First-principles data

Crystal, Symmetry, System, Theory, Result
AgAsCu2S4, I-42m, "point defect V_Cu, at the allowed chemical potentials that minimize its formation energy", r2SCAN with HSE06 band edges, defect formation energy at mid-gap 0.01 eV
NdZn2(011), Imma, "outermost layer NdZn, subsurface Zn", r2SCAN meta-GGA, work function 3.0 eV
CaGeO5Ti(100), C2/c, "outermost layer O, subsurface O and CaTiGeO, from the bulk band edges", HSE06 hybrid DFT, conduction band minimum below the vacuum level 3.6 eV
NbRh2(010), Cmmm, "outermost layer half a plane of Rh, subsurface Nb", r2SCAN meta-GGA, work function 4.2 eV